With HSE06, we obtain for thortveitite-type In2Ge2O7 (C2/m) a valence-band Nv*K* at the HSE06 level of 2.9, a smallest eigenvalue of the HSE06 hole effective mass tensor of 1.81 m_0, a largest eigenvalue of the HSE06 hole effective mass tensor of 3.85 m_0, a min[E_VB1(k) − E_VB2(k)] for the top two valence bands near the VBM (HSE06) of 0.04 eV, an assured valence-band Fermi surface complexity factor Nv*K* from HSE06 of 1.4 and an assured hole DOS mass mdh calculated with the HSE06 hybrid functional of 3.45 m_0.

Calculations on In3AsSe2S (Pmn21) with HSE06 yield a valence-band Nv*K* at the HSE06 level of 3.4, a smallest eigenvalue of the HSE06 hole effective mass tensor of 0.38 m_0, a min[E_VB1(k) − E_VB2(k)] for the top two valence bands near the VBM (HSE06) of 0.02 eV, an assured valence-band Fermi surface complexity factor Nv*K* from HSE06 of 3.4 and an assured hole DOS mass mdh calculated with the HSE06 hybrid functional of 2.27 m_0.

Calculations on MgHgSi2P4 (I-4) with HSE06 yield a valence-band Nv*K* at the HSE06 level of 1.8, a smallest eigenvalue of the HSE06 hole effective mass tensor of 0.79 m_0, a largest eigenvalue of the HSE06 hole effective mass tensor of 0.83 m_0, a min[E_VB1(k) − E_VB2(k)] for the top two valence bands near the VBM (HSE06) of 0.09 eV, an assured valence-band Fermi surface complexity factor Nv*K* from HSE06 of 1.1 and an assured hole DOS mass mdh calculated with the HSE06 hybrid functional of 0.74 m_0.

With HSE06, we obtain for SnP2S6 (R3) a valence-band Nv*K* at the HSE06 level of 7.2, a smallest eigenvalue of the HSE06 hole effective mass tensor of 0.77 m_0, a largest eigenvalue of the HSE06 hole effective mass tensor of 40.2 m_0, a min[E_VB1(k) − E_VB2(k)] for the top two valence bands near the VBM (HSE06) of 0.03 eV, an assured valence-band Fermi surface complexity factor Nv*K* from HSE06 of 7.2 and an assured hole DOS mass mdh calculated with the HSE06 hybrid functional of 4.27 m_0.

Calculations on MgZn3Se4 (I-42m) with HSE06 yield a valence-band Nv*K* at the HSE06 level of 1.9, a smallest eigenvalue of the HSE06 hole effective mass tensor of 0.78 m_0, a largest eigenvalue of the HSE06 hole effective mass tensor of 0.78 m_0, a min[E_VB1(k) − E_VB2(k)] for the top two valence bands near the VBM (HSE06) of 0.00 eV, an assured valence-band Fermi surface complexity factor Nv*K* from HSE06 of 1.9 and an assured hole DOS mass mdh calculated with the HSE06 hybrid functional of 1.20 m_0.

With HSE06, we obtain for SrNb2O4 (Pbcm) a valence-band Nv*K* at the HSE06 level of 1.0, a smallest eigenvalue of the HSE06 hole effective mass tensor of 0.58 m_0, a largest eigenvalue of the HSE06 hole effective mass tensor of 0.85 m_0, a min[E_VB1(k) − E_VB2(k)] for the top two valence bands near the VBM (HSE06) of 0.34 eV, an assured valence-band Fermi surface complexity factor Nv*K* from HSE06 of 1.0 and an assured hole DOS mass mdh calculated with the HSE06 hybrid functional of 0.64 m_0.

With HSE06, we obtain for KIn5S8 (Cm) a valence-band Nv*K* at the HSE06 level of 4.8, a smallest eigenvalue of the HSE06 hole effective mass tensor of 0.54 m_0, a largest eigenvalue of the HSE06 hole effective mass tensor of 4.22 m_0, a min[E_VB1(k) − E_VB2(k)] for the top two valence bands near the VBM (HSE06) of 0.08 eV, an assured valence-band Fermi surface complexity factor Nv*K* from HSE06 of 3.9 and an assured hole DOS mass mdh calculated with the HSE06 hybrid functional of 2.53 m_0.

With HSE06, we obtain for AgCdInS3 (Cm) a valence-band Nv*K* at the HSE06 level of 6.5, a smallest eigenvalue of the HSE06 hole effective mass tensor of 0.31 m_0, a min[E_VB1(k) − E_VB2(k)] for the top two valence bands near the VBM (HSE06) of 0.34 eV, an assured valence-band Fermi surface complexity factor Nv*K* from HSE06 of 4.9 and an assured hole DOS mass mdh calculated with the HSE06 hybrid functional of 2.03 m_0.

With HSE06, we obtain for AgZnInSe3 (Cm) a valence-band Nv*K* at the HSE06 level of 4.4, a smallest eigenvalue of the HSE06 hole effective mass tensor of 0.23 m_0, a min[E_VB1(k) − E_VB2(k)] for the top two valence bands near the VBM (HSE06) of 0.35 eV, an assured valence-band Fermi surface complexity factor Nv*K* from HSE06 of 3.2 and an assured hole DOS mass mdh calculated with the HSE06 hybrid functional of 1.14 m_0.

Calculations on AgZn2BO4 (I-42m) with HSE06 yield a valence-band Nv*K* at the HSE06 level of 3.4, a smallest eigenvalue of the HSE06 hole effective mass tensor of 1.06 m_0, a largest eigenvalue of the HSE06 hole effective mass tensor of 5.90 m_0, a min[E_VB1(k) − E_VB2(k)] for the top two valence bands near the VBM (HSE06) of 1.13 eV, an assured valence-band Fermi surface complexity factor Nv*K* from HSE06 of 3.4 and an assured hole DOS mass mdh calculated with the HSE06 hybrid functional of 3.27 m_0.

With HSE06, we obtain for K2TeO3 (P-3) a valence-band Nv*K* at the HSE06 level of 1.0, a smallest eigenvalue of the HSE06 hole effective mass tensor of 1.69 m_0, a largest eigenvalue of the HSE06 hole effective mass tensor of 5.60 m_0, a min[E_VB1(k) − E_VB2(k)] for the top two valence bands near the VBM (HSE06) of 0.25 eV, an assured valence-band Fermi surface complexity factor Nv*K* from HSE06 of 1.0 and an assured hole DOS mass mdh calculated with the HSE06 hybrid functional of 2.84 m_0.

With HSE06, we obtain for GaAs a valence-band Nv*K* at the HSE06 level of 2.0, a smallest eigenvalue of the HSE06 hole effective mass tensor of 0.38 m_0, a largest eigenvalue of the HSE06 hole effective mass tensor of 0.38 m_0, a min[E_VB1(k) − E_VB2(k)] for the top two valence bands near the VBM (HSE06) of 0.00 eV, an assured valence-band Fermi surface complexity factor Nv*K* from HSE06 of 2.0 and an assured hole DOS mass mdh calculated with the HSE06 hybrid functional of 0.60 m_0.